With PBEsol+D3, we obtain for the (100) facet of Cd<sub>5</sub>S<sub>4</sub>Se (space group Imm2) (6.2 Å thick film) a calculated bandgap energy of 1.71 eV.

With PET-OMat-S (machine-learned potential), we obtain for the (110) facet of MgTiCu<sub>2</sub> (space group P4/mmm) (6.6 Å thick film) an E<sub>surf</sub> of 1.37 J/m^2.

Calculations on a neutral Ge antisite on the Si site (Ge<sub>Si</sub>) (site 3 of 3) in Si<sub>5</sub>C<sub>3</sub>Ge<sub>2</sub> (space group Cm) (30-atom supercell, elemental reference states) with GGA-PBEsol yield a formation energy of 0.69 eV.

Calculations on Bi2Al4O9 (space group Pbam) with HSE06@PBE yield a calculated maximum gap around the Fermi energy of 3.990 eV and a calculated gap between the highest occupied and lowest unoccupied levels of 3.990 eV.

With LDA, we obtain for the (110) facet of CoNi<sub>2</sub>Al<sub>3</sub> (space group P4/mmm) (6.0 Å thick film) a WF of 4.86 eV.

Calculations on the (110) facet of NaSi<sub>2</sub>N<sub>3</sub> (space group Cmc2<sub>1</sub>) (14.3 Å thick film) with GGA-PBEsol yield a calculated bandgap energy of 3.17 eV.

Calculations on the (010) facet of IrMoO<sub>5</sub> (space group Amm2) (3.9 Å thick film) with GGA-PBE yield an E<sub>surf</sub> of 0.42 J/m^2.

Calculations on N on the O site (N<sub>O</sub>) (site 1 of 4) in CdSn<sub>5</sub>O<sub>6</sub> (space group Pmm2) (1/12 substitution) with r2SCAN+D3(BJ) yield a density of states within about 0.4 eV of the Fermi energy of 0.091 states/eV per atom.

With r2SCAN+rVV10, we obtain for an isolated sheet of BiSbSe<sub>3</sub> (space group R3m) (1-layer-thick film) (remark: doubtful) an E<sub>vac</sub> − E<sub>CBM</sub> of 4.86 eV.

Calculations on the (11-20) surface of GaVC2 (space group P3m1) (8.4 Å film) with GGA-PBEsol yield a density of states within about 0.2 eV of the Fermi energy of 0.378 states/eV per atom.

Calculations on Cl on the O site (Cl<sub>O</sub>) in rutile TiO<sub>2</sub> (1/16 substitution) with GGA-PBEsol yield a ΔE<sub>sub</sub> of 3.06 eV.

With HSE06@PBE, we obtain for Te on the Cl site (Te<sub>Cl</sub>) in Cs<sub>2</sub>AgYCl<sub>6</sub> (space group I4/mmm) (1/18 substitution) a calculated maximum gap around the Fermi energy of 2.596 eV, a calculated gap between the highest occupied and lowest unoccupied levels of 1.083 eV, a M<sub>tot</sub> per cell of 1 μ_B and a highest spin magnetic moment among all atomic sites of 0.336 μ_B.

With GGA-PBEsol, we obtain for GaB<sub>2</sub>N<sub>3</sub> (space group Imm2) a calculated direct gap E<sub>g</sub>,dir of 3.074 eV.

Calculations on Cs<sub>2</sub>AgSbBr<sub>6</sub> double perovskite with GGA-PBEsol yield a calculated maximum gap around the Fermi energy of 0.632 eV and a calculated gap between the highest occupied and lowest unoccupied levels of 0.632 eV. In the lab, Cs2AgSbBr6 (Fm-3m) shows a band gap of 1.64 eV (double perovskite, indirect).

With GGA-PBE, we obtain for the (100) facet of InAgTe<sub>2</sub> (space group P-42<sub>1</sub>m) (11.0 Å thick film) an average nearest-neighbor distance of 2.749 angstrom, a slab thickness between the outermost nuclei of 10.55 angstrom and a minimum interatomic distance of 2.672 angstrom.

With GGA-PBEsol, we obtain for GaAl<sub>3</sub>N<sub>4</sub> (space group P3m1) (with +3% equibiaxial strain applied parallel to (0001)) a lattice parameter a of 3.224 angstrom and a length of lattice vector c of 9.904 angstrom.

With GGA-PBEsol, we obtain for the (001) surface of β-Ag2Te (space group P21/c) (3.8 Å film) an E<sub>surf</sub> of 0.50 J/m^2.

Calculations on LaNiZn (space group P-62m) with r2SCAN+rVV10 yield a density of states within about 0.2 eV of the Fermi energy of 0.693 states/eV per atom.

Calculations on Ti<sub>2</sub>SnO<sub>6</sub> (space group C222) with rigid-ion Morse (force field) yield a compression modulus of 83 GPa.

With GGA-PBE, we obtain for the (010) facet of HfVO<sub>4</sub> (space group Cmmm) (13.3 Å thick film) (remark: doubtful) a magnetic moment of 0.11 μ_B/atom.

With PBE0@PBE, we obtain for the (010) facet of AgTlSe (space group Pnma) (6.9 Å thick film) an E<sub>vac</sub> − E<sub>CBM</sub> of 3.41 eV.

Calculations on the (311) facet of fcc Ni (9.4 Å thick film) with r²SCAN yield a total density of states (TDOS) at E<sub>F</sub> of 1.055 states/eV per atom, an electron spin polarization in an energy window around E<sub>F</sub> of -73.44 % and a highest spin magnetic moment among all atomic sites of 0.916 μ_B.

With SevenNet-l3i5 (machine-learned potential), we obtain for the (100) facet of TiNbO<sub>4</sub> (space group I-4m2) (3.9 Å thick film) an E<sub>surf</sub> of 0.54 J/m^2.

With GGA-PBEsol, we obtain for the (10-10) facet of WN (space group P6<sub>3</sub>mc) (5.0 Å thick film) an average nearest-neighbor distance of 1.906 angstrom, a slab thickness between the outermost nuclei of 3.464 angstrom and a minimum interatomic distance of 1.906 angstrom.